NiPdW2 [No. 47] by SevenNet-l3i5 (machine-learned potential) => ΔEf 0.1 eV atom⁻¹
Sn2CdZnBa4 [No. 166] by GGA-PBE => ΔEf -0.5 eV atom⁻¹
In4P2NSb [No. 8] by GGA-PBEsol => ΔEf 0.0 eV atom⁻¹
Al2SiO5 [No. 15] by GGA-PBE (remark: doubtful: it includes the strain energy of another functional's geometry) => ΔEf -2.8 eV atom⁻¹; vs lab value: Al2SiO5 (sillimanite, Pnma): formation enthalpy = -3.3543 eV/atom
ReTe2 [Pa-3] by DFT-LDA => ΔEf 0.2 eV atom⁻¹
PtSe2 [No. 194] by DFT-LDA => ΔEf 0.0 eV atom⁻¹
Be3Hg2S2Se3 [No. 160] by PET-OMat-S (machine-learned potential) => ΔEf -0.5 eV atom⁻¹
MgY2NiCu [Cmmm] by LAK (remark: doubtful: it includes the strain energy of another functional's geometry) => ΔEf -0.2 eV atom⁻¹
PbLa2ZrO6 [I-42m] by SevenNet-l3i5 (machine-learned potential) => ΔEf -2.5 eV atom⁻¹
TlIr2Si2 [No. 164] by PET-OMat-S (machine-learned potential) => ΔEf 0.0 eV atom⁻¹
W3NbTe8 [No. 6] by r2SCAN meta-GGA (remark: doubtful: it includes the strain energy of another functional's geometry) => ΔEf -0.2 eV atom⁻¹
MoHfC [No. 62] by GGA-PBE => ΔEf -0.4 eV atom⁻¹